Simulation summary

When H-terminated Si(100)-(2×1), one H per dimer atom, with 2.5 HF per nm² adsorbed (1.18 nm² cell) is calculated with HSE06//r2SCAN+rVV10 (remark: a rebuilt layer, which a real surface needn't reach; r2SCAN+rVV10 missed its lab check on level shifts), the shift of the vacuum level from the unmodified surface, relative to the potential deep in the slab is 0.35 eV.